Computed values

crystal; symmetry; case; method; remark; result
boundary diffusion of Ti in hcp Ru along the (101̄2)[12̄10] symmetric tilt boundary; -; -; r2SCAN; this method missed its lab check; "energy of the substitutional Ti above the most stable state of Ti there 0.00 eV; energy of the pair of substitutional Ti and a vacancy on Ru sites above the most stable state of Ti there 1.42 eV; energy of the Ti interstitial or interstitialcy above the most stable state of Ti there 3.72 eV"
TiSi (titanium monosilicide); Pnma, No. 62; vacancy-assisted bismuth migration, on Si's site, paired with a vacancy of Si, axes b < c < a; RPBE on r2SCAN geometries; not checked against measurements; solute-vacancy binding energy (positive if they attract) 1.26 eV
Ta₂O₅ (amorphous, 4.7 surface OH per nm²); -; "surface O atom (bonded to 2 H and Ta; donating an H bond to Br; 2.0 Å below the adsorbate-free surface's top heavy atom) beside reacted HBr (split into Br (on Ta) and H (on O)), coverage 0.79 per nm²"; r2SCAN+rVV10; "one small patch, and a learned potential made the glass; the surface is metastable, as it has a lower form; other products may be lower"; "shortest bond length O-H 0.97 Å; longest bond length O-H 0.99 Å; bond length O-Ta 2.32 Å; hydrogen-bond length from H to its acceptor (donated to Br) 2.31 Å"
monoclinic hafnium oxide; P2₁/c, No. 14; calcium–vacancy defect pair (Ca_Hf–Va_O), charge -1, spin 1/2, on the O site with 3 Hf at a mean 2.08 Å, about C1 symmetry, nucleus: Hf with 7 O at 2.04 to 2.25 Å, 3.38 Å from the atom with the most spin; PBEsol on HSE06 geometries; "hardly checked against measurements for such a metal; the orbital term is left out, and may be large; the isotropic part lacks core polarization"; "isotropic ¹⁷⁷Hf hyperfine coupling a 19.1 MHz; axial ¹⁷⁷Hf hyperfine coupling b (A∥ = a + 2b) 0.46 MHz"
quartz (silica); P3₂21, No. 154; germanium–potassium defect pair (Ge_Si–Kᵢ), charge 0, spin 1/2, about C1 symmetry, nucleus: Si with 4 O at 1.60 to 1.65 Å, 3.3 Å from the atom with the most spin; DD-PBE0 on HSE06 geometries; "this charge is never the stable one; the isotropic part lacks core polarization"; "isotropic ²⁹Si hyperfine coupling a -3.64 MHz; axial ²⁹Si hyperfine coupling b (A∥ = a + 2b) -0.60 MHz"
SiC; P63mc; V on Si's site at the Si core of the Frank partial of vacancy type, 4H polytype, Burgers vector 1/4[0001], line along ⟨11-20⟩, fault plane (0001), lowest core structure found, one defect per 12.3 Å of line; r2SCAN; -; "distance from V to its nearest atom (in the bulk, charge 0) 1.96 Å; Löwdin charge of V (in the bulk, charge 0) 1.13 e; Hirshfeld moment of V (in the bulk, charge 0) 0.92 μB; relaxation volume (in the bulk, charge 0) 3.9 Å³"
AlN (aluminum nitride); -; germanium–lithium defect pair (Ge_Al–Li_Al), charge 0, spin 1/2, about Cs symmetry, nucleus: Ge with 4 N at 1.82 to 1.89 Å, part of the defect, 4.93 Å from the atom with the most spin; PBEsol on HSE06 geometries; the isotropic part lacks core polarization; "isotropic ⁷³Ge hyperfine coupling a -0.19 MHz; axial ⁷³Ge hyperfine coupling b (A∥ = a + 2b) -0.13 MHz"
gaseous PMe2(NEtMe); -; name: (ethylmethylamino)dimethylphosphine; r2SCAN-D4//ωB97X-D3(BJ); not checked against measurements; "vertical ionization energy 7.81 eV; adiabatic ionization energy 6.81 eV"
initially bare α-Al2O3(1-102), after replacing 8.2 O per nm² by 2 F each; -; 1.22 nm² cell; HSE06//r2SCAN+rVV10; a rebuilt layer, which a real surface needn't reach; "highest occupied level of the slab's upper half (relative to vacuum) -10.08 eV; lowest unoccupied level of the slab's upper half (relative to vacuum) -2.55 eV"
adsorbate-free β-Ga₂O₃(010); -; "surface O atom (bonded to H and 2 Ga; 0.1 Å below the adsorbate-free surface's top heavy atom) beside reacted HCOOH (split into CHO2 (on Ga) and H (on O)), coverage 0.73 per nm²"; PBEsol ΔSCF on r2SCAN+rVV10 geometries; "its lab check passed, but had no case like this; the surface is metastable, as it has a lower form; other products may be lower"; "core-level O 1s binding energy (from the vacuum level of the adsorbate-free surface, calibrated to one measured line) 538.57 eV; core-level O 1s binding-energy shift (relative to the substrate's own line) 2.15 eV"
Ti₅Si₃ (pentatitanium trisilicide); P6₃/mcm, No. 193; bound Cl–vacancy pair, with the vacancy on the Ti site,, the lowest of the inequivalent Ti sites, Cl next to 5 Ti, including the vacancy's formation, Cl taken from HCl with release of H2, removed Ti referred to the pure element; r2SCAN+rVV10 on rescaled r2SCAN geometries; "not checked against measurements; a site further from the vacancy may bind it more"; "solution energy (without zero-point energy) 1.96 eV; solution energy (with zero-point energy from r2SCAN) 1.96 eV"
Mo(110) (clean); -; "band of the Si-Cl stretch of Cl bonded to Mo and Si (mixed with the Mo-Si stretch of Si bonded to three Cl and Mo; one mode per cell) at the reacting site after the step SiCl4 → SiCl3* + Cl*, 1.1 nm² cell"; r2SCAN+rVV10; "such values missed their lab check in r2SCAN+rVV10; the product may have lower forms"; harmonic wavenumber 389 cm-1